First-principles data

Crystal & System & Functional & Cl(3p) character of the hole left by vertical ionisation [%] & Ru(4d) character of the hole left by vertical ionisation [%] & Root-mean-square (RMS) radius of the orbital from which the electron is removed in vertical ionization [Å] \\
\hline
gaseous RuCl2(CO)2 & name: dicarbonyldichlororuthenium & ωB97M-V//ωB97X-D3(BJ) & 52 & 42 & 2.0 \\